First-principles data

Compound & Case & Method & Remark & Result \\
\hline
gaseous RuBr(CO)3⁻ & singlet, anion of: bromotricarbonylruthenium & ωB97X-D3(BJ) & - & Hirshfeld atomic charge of Ru 0.08 e; Hirshfeld atomic charge of Br -0.45 e; minimum Hirshfeld charge on a single CO ligand -0.23 e; most positive Hirshfeld charge on a single CO ligand -0.20 e \\
gaseous RuF & name: ruthenium monofluoride & ωB97X-D3(BJ) & - & Hirshfeld atomic charge of Ru 0.38 e; Hirshfeld atomic charge of F -0.38 e; unpaired spin population on ruthenium from Hirshfeld analysis 2.89; unpaired spin population on fluorine from Hirshfeld analysis 0.11 \\
gaseous RuCl2(OH)⁺ & triplet, cation of: dichloro(hydroxo)ruthenium & ωB97X-D3(BJ) & - & Hirshfeld atomic charge of Ru 0.76 e; Hirshfeld (stockholder) charge of each Cl atom 0.09 e; Hirshfeld partial charge of the OH fragment 0.06 e; unpaired spin population on ruthenium from Hirshfeld analysis 1.48; Hirshfeld spin population on each Cl atom 0.23; Hirshfeld spin population of the OH ligand 0.06 \\
gaseous RuF(CO)2⁺ & singlet, cation of: dicarbonylfluororuthenium & ωB97X-D3(BJ) & a ground state's spin is unsure & Hirshfeld atomic charge of Ru 0.80 e; Hirshfeld atomic charge of F -0.21 e; q$_{Hirshfeld}$ per CO ligand 0.20 e \\
gaseous Ru(dmae)⁻ & quintet, anion of: (2-dimethylaminoethoxo)ruthenium & ωB97X-D3(BJ) & - & Hirshfeld atomic charge of Ru -0.42 e; Hirshfeld charge on the 2-dimethylaminoethoxo ligand -0.58 e; unpaired spin population on ruthenium from Hirshfeld analysis 3.72; Hirshfeld spin population on the 2-dimethylaminoethoxo ligand 0.28 \\
gaseous RuF3(OH)⁺ & doublet, cation of: trifluoro(hydroxo)ruthenium & ωB97X-D3(BJ) & - & Hirshfeld atomic charge of Ru 1.17 e; lowest net atomic charge on F from Hirshfeld population analysis -0.12 e; maximum F partial atomic charge (Hirshfeld) -0.08 e; Hirshfeld partial charge of the OH fragment 0.11 e; unpaired spin population on ruthenium from Hirshfeld analysis 0.70; lowest Hirshfeld spin population on a single F atom 0.09 \\
gaseous RuMe3 & name: trimethylruthenium & ωB97X-D3(BJ) & - & Hirshfeld atomic charge of Ru 0.44 e; stockholder (Hirshfeld) charge on each methyl ligand -0.15 e; unpaired spin population on ruthenium from Hirshfeld analysis 0.98; Hirshfeld ρ$_s$ per Me ligand 0.01 \\
gaseous RuCl2Br⁺ & triplet, cation of: bromodichlororuthenium & ωB97X-D3(BJ) & a ground state's spin is unsure & Hirshfeld atomic charge of Ru 0.58 e; Hirshfeld (stockholder) charge of each Cl atom 0.11 e; Hirshfeld atomic charge of Br 0.20 e; unpaired spin population on ruthenium from Hirshfeld analysis 1.51; Hirshfeld spin population on each Cl atom 0.16; unpaired spin population on bromine from Hirshfeld analysis 0.17 \\